First-principles data

Crystal & System & Method & Remark & Decadic logarithm of the uptake rate ratio r(Cu(111))/r(SiOCH) at 150 °C & Decadic logarithm of the uptake rate ratio r(Cu(111))/r(SiOCH) at 250 °C & Decadic logarithm of the uptake rate ratio r(Cu(111))/r(SiOCH) at 350 °C \\
\hline
uncovered Cu(111) compared with a SiOCH surrogate, methylated amorphous SiO$_{2}$ carrying 2.8 Si-bound CH$_{3}$ and 1.4 OH per nm² & initial uptake of RuO4 after the inhibitor pyrrole (100 Pa; a full layer wherever it stays), precursor pressure of 10 Pa & transition-state theory on optB88-vdW//r2SCAN+rVV10 (no better than guessing on published processes) & r2SCAN+rVV10 missed its lab check on sticking probabilities; first steps on ideal surfaces, not a film's selectivity; one patch of a glass that a learned potential made; the slab may have a lower form; this approach missed its lab check on selectivity; uptake on Cu(111) is rough; uptake on SiOCH may be too low & 12.0 & 10.5 & 9.5 \\